Simulation summary

4H-SiC, B_Si center, 4H host, defect with charge -1 and trigonal C3v symmetry | r2SCAN meta-GGA | average B–C bond length over 4 bonds to the defect B 1.772 Å | net integrated spin magnetization 0 μB